We ran DFT-r2SCAN on an O atom (bonded to 1 In, 2 Ga and 1 Zn; 3.41 Å from the defect) at an O vacancy (charge +2; the missing O was bonded to 1 In, 1 Ga and 2 Zn; nearest metals Zn at 1.9 Å, Ga at 2.1 Å, Zn at 2.5 Å, In at 3.0 Å and Ga at 3.1 Å) in amorphous-phase InGaZnO4 (remark: such values missed their lab check; a learned potential made the glass) and found that its C_Q (e²qQ/h) of ¹⁷O is 2.02 MHz and its quadrupolar asymmetry parameter ηQ is 0.70.